Calculated properties

Calculations on a-Al₂O₃/a-SiO₂ interface with a nearby oxygen vacancy (a-SiO₂ side, 5.9 Å from interface 1, site with 2 Si nearest neighbors) with TASK (remark: one site in one model; not converged with the cell's size; the same calculation in HSE06 missed its lab check) yield a Fermi level above the amorphous Al₂O₃ VBM at which charge states +2 and +1 have equal formation energy of 1.64 eV, a Fermi level above the amorphous Al₂O₃ VBM at which charge states +1 and 0 have equal formation energy of 2.01 eV, a Fermi level above the amorphous Al₂O₃ VBM at which charge states 0 and -1 have equal formation energy of 5.26 eV and a Fermi level above the amorphous Al₂O₃ VBM at which charge states -1 and -2 have equal formation energy of 5.68 eV.